Formula	Space group	Case	Method	Remark	Result
gas-phase electron-impact dissociative ionization e + PtOF → PtO⁺ + F + 2e	-	-	ωB97M-V//ωB97X-D3(BJ)	not checked against measurements; a ground state's spin is unsure	thermochemical threshold energy at 0 K 13.66 eV
the gas-phase dissociative ionization e⁻ + SbH(NHMe)2 → SbH(NHMe) + NHMe⁺ (rearranged) + 2 e⁻	-	-	B2GP-PLYP-D3(BJ)//ωB97X-D3(BJ)	not checked against measurements	thermochemical threshold energy at 0 K 8.39 eV
beta-gallium oxide	C2/m	Si_Ga, charge +1, on the Ga site with 4 O at 1.84 to 1.87 Å	r2SCAN meta-GGA	such values missed their lab check	initial-state O 1s binding-energy shift from the perfect crystal (one atom 1.6 Å from the defect's centre) 0.71 eV; initial-state O 1s binding-energy shift from the perfect crystal (one atom 1.7 Å from the defect's centre, the lower in value of 2 sorts there) 0.40 eV; initial-state O 1s binding-energy shift from the perfect crystal (mean over 2 atoms 1.7 Å from the defect's centre, the higher in value of 2 sorts there) 0.87 eV; initial-state O 1s binding-energy shift from the perfect crystal (mean over 2 atoms 3.3 Å from the defect's centre, the lower in value of 2 sorts there) 0.26 eV; initial-state O 1s binding-energy shift from the perfect crystal (one atom 3.3 Å from the defect's centre, the higher in value of 2 sorts there) 0.33 eV; initial-state O 1s binding-energy shift from the perfect crystal (one atom 3.4 Å from the defect's centre) 0.34 eV
single Ru atom on unsupported graphene with a six-carbon hole (one ring) functionalized with F, one per rim atom on all 6 rim atoms	-	-	HSE06+rVV10 on r²SCAN+rVV10 geometries	not checked against measurements; a trap on the path costs more to leave; the highest hop lies on one face, not in the crossing	barrier to pass through the sheet from where it lands 1.53 eV